{"formula": "clean (101) face of TiO2 in the anatase structure", "case": "N atom (in C6H18HfN3; bonded to 2 C and Hf, and to Ti of the surface; one of 2 alike) of the adsorbed product of the step Hf(NMe2)4 → Hf(NMe2)3* + NMe2*, coverage 0.86 per nm²", "xc": "PBEsol ΔSCF on r2SCAN+rVV10 geometries", "remark": "not checked against measurements; the product may have lower forms", "N 1s BE shift from N attached to 2 C and one Hf in TDMAHf vapor [eV]": 0.49}
{"formula": "adsorbate-free W (110) facet", "case": "N atom (in C8H23N4Ti; bonded to 2 C and Ti) of reacted Ti(NMe2)4 (split into C8H23N4Ti (on W) and H (on W)), coverage 0.88 per nm²", "xc": "RPBE ΔSCF on r2SCAN+rVV10 geometries", "remark": "not checked against measurements; other products may be lower; the hole is probably overscreened in this small cell; a charge-transfer final state, so the main line may lie higher", "N 1s binding energy shift with respect to N bound to 2 C and one Ti in gas-phase TDMAT (work function of the adsorbate-free surface added) [eV]": 0.12}
{"formula": "surface-hydroxylated m-HfO2(-111) (2.3 OH_t and 2.3 OH_br per nm²)", "case": "N atom (bonded to 2 C and Si, and to Hf of the surface) of intact adsorbed SiH(NMe2)3, coverage 0.76 per nm²", "xc": "HSE06 ΔSCF on r2SCAN+rVV10 geometries", "remark": "not checked against measurements", "N 1s core-level shift relative to N bonded to 2 C and Si in gas-phase SiH(NMe2)3 [eV]": 0.37}
{"formula": "Mo(110), with half a layer of O in threefold hollows (2×1)", "case": "N atom (bonded to 2 C and Hf, and to Mo of the surface) of intact adsorbed Hf(NMe2)4, coverage 0.89 per nm²", "xc": "PBEsol ΔSCF on r2SCAN+rVV10 geometries", "remark": "not checked against measurements; partly dissociated, with a bond stretched by over 18%; at best metastable, as a reacted form is lower", "BE(N 1s) + Φ(adsorbate-free surface) − BE(N 1s, N bonded to 2 C and Hf in Hf(NMe2)4 gas) [eV]": 0.40}
{"formula": "α-cristobalite SiO2(101) slab with single (Q3) silanols at a coverage of 4.9 nm⁻²", "case": "N atom (in C9H17HfN2; bonded to 2 C and Hf; accepting an H bond from O; one of 2 alike) of the adsorbed product of the step O-H* + HfCp(NMe2)3 → O-Hf(C5H5)(NMe2)2* + HNMe2, coverage 0.61 per nm²", "xc": "PBEsol ΔSCF on r2SCAN+rVV10 geometries", "remark": "not checked against measurements; the product may have lower forms", "ΔEB(N 1s) relative to N bound to one Hf and 2 C in gaseous (C5H5)Hf[N(CH3)2]3 [eV]": 0.51}
{"formula": "bare Ir(111)", "case": "N atom (in H3NSi3; bonded to 3 Si, and to Ir of the surface) of reacted trisilylamine (split into H3NSi3 (on Ir) and 6 × H (on Ir)), coverage 0.98 per nm²", "xc": "r2SCAN ΔSCF on r2SCAN+rVV10 geometries", "remark": "not checked against measurements; other products may be lower", "shift in N 1s core ionisation energy (binding energy plus adsorbate-free surface work function) relative to nitrogen attached to 3 Si in SiH3(NSi2H6) gas [eV]": -0.84, "initial-state contribution to ΔCEBE(N 1s) w.r.t. N bonded to 3 Si in an isolated SiH3(NSi2H6) molecule, with the work function φ of the adsorbate-free slab added [eV]": 2.26, "screening contribution to the N 1s binding energy shift with respect to N bound to 3 Si in gaseous SiH3(NSi2H6), with the work function of the adsorbate-free surface added [eV]": -3.10}
{"formula": "β-Si3N4", "case": "lead-for-silicon substitution, charge 0, atom: N with 3 Si at 1.76 Å, 2.9 Å from the defect", "xc": "HSE06 ΔSCF on r2SCAN geometries", "remark": "such values missed their lab check", "nitrogen 1s core-electron binding energy minus its value at the same site in the defect-free lattice [eV]": 0.30, "N 1s BE shift referenced to the mean over N sites in the pristine host [eV]": 0.41}
{"formula": "bare RuAl(110)", "case": "N atom (bonded to 2 Ru and Al of the surface) of reacted NF3 (split into N (on Al and Ru) and 3 × F (on Al and Ru)), coverage 1.00 per nm²", "xc": "RPBE ΔSCF on r2SCAN+rVV10 geometries", "remark": "not checked against measurements; other products may be lower", "shift in N 1s core ionisation energy (binding energy plus adsorbate-free surface work function) relative to nitrogen attached to 3 F in NF3 gas [eV]": -12.25}
{"formula": "adsorbate-free Ru (0001) facet", "case": "N atom (in C6H6N; bonded to H and C, and to Ru of the surface) of the adsorbed product of the step aniline → NHPh* + H* (aniline dissociates at a bond to H), coverage 0.99 per nm²", "xc": "PBEsol ΔSCF on r2SCAN+rVV10 geometries", "remark": "not checked against measurements; the product may have lower forms", "core-level N 1s binding-energy shift (relative to N bonded to 2 H and C in gaseous aniline, after adding the adsorbate-free surface's work function) [eV]": -2.57}
{"formula": "bare AlN(10-10) surface", "case": "N atom (bonded to 2 C and Si, and to Al of the surface; one of 2 alike) of intact adsorbed SiMe2(NMe2)2, coverage 1.08 per nm²", "xc": "HSE06 ΔSCF on r2SCAN+rVV10 geometries", "remark": "not checked against measurements; at best metastable, as a reacted form is lower", "N 1s core-level shift with respect to N bound to 2 C and Si in gaseous bis(dimethylamino)dimethylsilane [eV]": 1.82}
{"formula": "zinc-blende BN", "case": "defect pair of a carbon-for-boron substitution and an oxygen-for-nitrogen substitution, charge 0, atom: N with 1 C at 1.46 Å and 3 B at 1.54 to 1.58 Å, 1.5 Å from the defect", "xc": "r2SCAN ΔSCF", "remark": "such values missed their lab check", "N 1s core-level shift relative to the perfect crystal [eV]": 0.71, "initial-state component of the nitrogen 1s XPS chemical shift, referenced to the defect-free host [eV]": 0.77, "final-state contribution to the N 1s core-level shift relative to the perfect crystal [eV]": -0.06}
{"formula": "Si4O5N2 on (001)-oriented Si", "case": "N atom (bonded to 3 Si at 1.71 to 1.72 Å; 3.0 Å into the amorphous Si4O5N2 from the interface) in a stack", "xc": "r2SCAN ΔSCF on HSE06 geometries", "remark": "atoms' shifts narrowly missed their lab check; one small model of the interface", "N 1s core-electron binding energy shift (ΔCEBE), with the a-Si4O5N2 interior average set to zero [eV]": -0.35}